Simulation summary

gas-phase reaction Hf(iPr)Cl3 → HfHCl3 + propene by transition-state theory on r2SCAN-D4//PBE0-D3(BJ) (remark: not checked against measurements; the saddle lies below the separated products) => log10 of the high-pressure-limit rate constant in s⁻¹ at 200 °C -1.2, log10 of the high-pressure-limit rate constant in s⁻¹ at 300 °C 1.3, log10 of the high-pressure-limit rate constant in s⁻¹ at 400 °C 3.0